Calculated properties

[DFT-HSE06] ordered Ga0.8Al0.2N (I-4, No. 82): lowest optical phonon at the zone centre (negative if imaginary) = 200.7 cm⁻¹
[WC] ordered IrIn0.5Al0.5 (P4/mmm, No. 123): density of states within about 0.2 eV of the Fermi level = 0.329 states/eV per atom, mean Fermi velocity = 7.226 10⁵ m/s
[DFT-r2SCAN] NaSnAs (R3m, No. 160): volume = 27.5 Å³ per atom
[DFT-HSE06] AgZnSn (F-43m, No. 216): lowest optical phonon at the zone centre (negative if imaginary) = 95.17 cm⁻¹
[HISS] ZrMoSe3Te (P3m1, No. 156): calculated band gap = 0.00 eV
[DFT-PBEsol] LiSr2NS (P4/mmm, No. 123): volume = 20.1 Å³ per atom
[WC] SiGe (R-3m), +1.5% biaxial strain in the (0001) plane: calculated smallest direct gap = 0.196 eV
[DFT-r2SCAN] InGa5N5As (P3m1, No. 156): formation energy = -0.31 eV per atom
[PET-MAD-S 1.6+D3(BJ) (machine-learned potential)] ordered Cd0.5Hg0.5Se (Cm, No. 8), -1.5% (001) biaxial strain: volume = 28.5 Å³ per atom
[SevenNet-l3i5 (machine-learned potential)] KRbNa2ZrTe4 (P2, No. 3): formation energy = -0.96 eV per atom
[DFT-PBEsol] ordered AgCl0.75Br0.25 (I-42m, No. 121): bulk modulus = 38 GPa
[DFT-r2SCAN] Rb2SrCd2O4 (C2/m), on the lattice of Rb2BaCd2O4 (remark: without LO-TO splitting): highest zone-center phonon = 458 cm⁻¹
[r2SCAN+rVV10] Al4AsS3 (I4/mmm, No. 139), uniaxial ε_[001] = +3.6%, ε⊥ = 0: density of states within about 0.2 eV of the Fermi level = 0.312 states/eV per atom, energy relative to the unstrained cell = 8.813 meV/atom, uniaxial stress, positive in tension = 4.191 GPa
[RS-DDH+SOC] Ba3HfZr2O9 (P-3m1, No. 164): calculated band gap = 5.34 eV
[DFT-HSE06] Cs3TeO4F (P-43m), +3% biaxial strain in the (111) plane, other dimensions held: calculated smallest direct gap = 4.987 eV
[DFT-HSE06] NaIrTe2 (P63/mmc, No. 194), +1.5% biaxial (0001) strain at constant perpendicular cell length: calculated smallest direct gap = 1.160 eV, energy relative to the unstrained cell = 5.773 meV/atom, mean in-plane stress, positive in tension = 2.308 GPa